Calculated properties

When IrPaSi (F-43m) is calculated with r²SCAN, the atomic volume is 21 A^3/atom.
We ran r²SCAN on GaInO6Te (P321) and found that its atomic volume is 11 A^3/atom.
When KB4CN3 (Cmcm) is calculated with r²SCAN, the atomic volume is 14 A^3/atom.
When Mg4Sn4Sr3 (Immm) is calculated with r²SCAN, the atomic volume is 28 A^3/atom.